Calculated properties

The Vac_N⁰ defect in δ-HfN (32-atom host supercell, N-rich regime) was studied in PET-OMAD-S (machine-learned potential), where its formation enthalpy equals 3.25 eV.

The Cu_i⁰ defect in Sn5Si7 (P1, triclinic) (24-atom host supercell, Sn-rich regime) was studied in DFT-LDA (remark: doubtful: it includes the strain energy of another functional's geometry), where its formation enthalpy equals 0.93 eV.

The Vac_S⁰ defect (site 4 of 4) in NbW2SnS8 (P-6m2, hexagonal) (relative to the pure elements, supercell of 36 atoms) was studied in LAK (remark: doubtful: it includes the strain energy of another functional's geometry), where its formation enthalpy equals -1.16 eV.

Within PET-MAD-S 1.6 (machine-learned potential), a neutral Zr-on-Ti antisite in ZrTiSi2 (Pmc21) (32-atom cell, from the pure elements) is found to have a formation enthalpy of -0.43 eV.

Within MACE-MPA-0 (machine-learned potential), the Vac_Ta⁰ defect in TiTaNb2N4 (P3m1, trigonal) (relative to the pure elements, supercell of 32 atoms) is found to have a formation enthalpy of 2.50 eV.

Within MACE-MPA-0+D3(BJ) (machine-learned potential), the Vac_N⁰ defect in AlBN2 (P-4m2, tetragonal) ((001) biaxial strain ε = -1.2%, 64-atom cell, relative to the pure elements) is found to have a formation enthalpy of 4.38 eV.

Within GGA-PBEsol, the Vac_Zr⁰ defect in Zr2Ti3N5 (C2/m, monoclinic) (relative to the pure elements, supercell of 30 atoms) is found to have a formation enthalpy of 3.24 eV.

Within MACE-MPA-0 (machine-learned potential), a neutral Eu vacancy in EuB6 (Pm-3m) (28-atom cell, B-rich) is found to have a formation enthalpy of 1.26 eV.